Task: estimate the revPBE result for Ca6As3BrCl2 (P31m) (remark: doubtful: it includes the strain energy of another functional's geometry).
Answer: enthalpy of mixing ΔH_mix from the P3m1 end members Ca2AsCl and Ca2AsBr 1.727 meV atom⁻¹